With DFT (LDA), we obtain for a (1 0 0)-oriented surface of PbBa₂F₆ (Immm, #71) (8.6 Å slab) (remark: doubtful: it includes the strain energy of another functional's geometry) a γ_surf of 0.62 J/m2.

Calculations on Bi_Zr in a sheet of NbZrSe₄ (substitution level 1/6) with DFT-PBEsol yield a substitution energy of 3.95 eV.

Calculations on a (0 0 1)-oriented surface of GaZn₈Ag₂ (C2/m, #12) (12.7 Å slab) with DFT (r2SCAN) yield a γ_surf of 0.95 J/m2.

With DFT-PBEsol, we obtain for neutral Mg_Al (site 2 of 2) in Al₂Rh₄FeMg (P4/mmm, #123) (calculated in a cell of 32 atoms) an average displacement of first-nearest-neighbor atoms away from the defect site of 0.045 Å and a max. displacement of host atoms of 0.045 Å.